First-principles data

1. ZnCdMgS3 (P6_3mc): r²SCAN electron effective mass m* 0.20 m₀